Calculated properties

Q: What does r2SCAN give for Ga3BP4 (space group I-42m) (at 3 GPa)?
A: The V/N is 17.3 Å^3/atom.

Q: What does CHGNet 0.3.0 (machine-learned potential) give for La2Pd2Ag (space group Cmmm) (-2% isotropic strain within the (001) plane)?
A: The V/N is 24.7 Å^3/atom.

Task: estimate the SevenNet-0 (machine-learned potential) result for BaSbH (space group P1) (+3% isotropic strain within the (010) plane).
Answer: V/N 30.4 Å^3/atom

Q: What does LDA give for Ag2CaSiS4 (space group Pmn21)?
A: The V/N is 21.5 Å^3/atom.

Q: What does MACE-MPA-0+D3(BJ) (machine-learned potential) give for ScInTe3 (space group Cmc21)?
A: The V/N is 32.1 Å^3/atom.

Q: What does PBEsol give for Fe2TeS6 (space group P42/mnm) (under 20 GPa)?
A: The V/N is 15.3 Å^3/atom.

Q: What does r2SCAN give for Ba2Sr2Sb2O (space group I4/mmm)?
A: The V/N is 33.3 Å^3/atom.

Q: What does PET-OMat-S (machine-learned potential) give for CsKMnCl4Br2 (space group I-4m2)?
A: The V/N is 31.4 Å^3/atom.